r²SCAN+rVV10 run on Eu2BiH (P4/nmm) finished: site moments (Bi) = -0.12 μB
r²SCAN+rVV10 run on Rb2(O2)Br2 (P-3m1) finished: site moments (O) = 0.57 μB
r2SCAN run on Ni2IrSi (P4/mmm) finished: site moments (Ni) = 0.42 μB, site moments (Ir) = 0.10 μB
r²SCAN+rVV10 run on C20H26MnN4O12S2 (P-1) finished: site moments (Mn) = 4.22 μB
r²SCAN+U run on NaLi2PuCl8 (P-1) finished: site moments (Pu) = 3.34 μB
r²SCAN+rVV10 run on Rb2CuCrS4 (Fddd) finished: site moments (Cu) = -0.09 μB, site moments (Cr) = 1.21 μB, site moments (S) = -0.05 μB
r2SCAN run on NbP2O7 (niobium pyrophosphate) (Pca2_1) finished: site moments (Nb) = 0.48 μB
r2SCAN run on FeCo5 (P-1) finished: site moments (Fe) = 2.92 μB
r2SCAN run on VCo8 (I4/mmm) finished: site moments (V) = -1.46 μB
r²SCAN+U run on CsMg4Mn6O15 (Im-3m) finished: site moments (Mn) = 3.09 μB
r2SCAN run on Li2CrPaSe4 (P2/m) finished: site moments (Cr) = 3.58 μB, site moments (Pa) = 0.89 μB
r2SCAN run on Am2O2(SO4) (C2/c) finished: site moments (Am) = 5.44 μB